Computed values

Q: What does hybrid DFT (HSE06) give for Cl_O in Bi2Sr2O5 in P21/m, no. 11 (site 4f at 0.19 0.51 0.93)?
A: The (1+/0) charge transition level above the VBM is 2.72 eV, the (1+/0) charge transition level below the CBM is 0.49 eV, the (0/1−) charge transition level above the VBM is 2.94 eV and the (0/1−) charge transition level below the CBM is 0.27 eV.

Task: estimate the hybrid DFT (HSE06) result for the (0001) face of Os2Mg4LiH13 in P63/mmc, no. 194 (MgH3-terminated, with Os beneath, from the bulk band edges).
Answer: CBM depth below vacuum 1.35 eV